Simulation summary

## cubic Al2 Pt1 in Fm-3m, Cd diffusion via vacancies, substitutional on the Al site, paired with V_Al
PBEsol on r²SCAN geometries results
remark: not checked against measurements; activation energies built on it missed their lab check
migration energy for three-dimensional diffusion: 0.92 eV
energy of the highest solute–vacancy exchange transition state above the lowest-energy solute–vacancy pair: 0.54 eV

## amorphous ZrO2 between TiN(001) electrodes with 5.2 more O per nm², O atom (bonded to 1 Ti at 1.97 Å and 2 Zr at 2.09 to 2.10 Å; 0.4 Å from the defect's centre; 2.0 Å into the amorphous ZrO2 from the electrode's outer plane) at an O vacancy (2.0 Å into the amorphous ZrO2 from the electrode's outer plane) in a stack
r²SCAN results
remark: one small model of the interface; includes a wider rearrangement of the stack; atoms move off their sites; the defect has rebonded away from its first site
O Bader charge (ground state): -1.32 e
number of screening electrons drawn onto the core-hole atom in states within roughly 1 eV of the Fermi energy: 0.00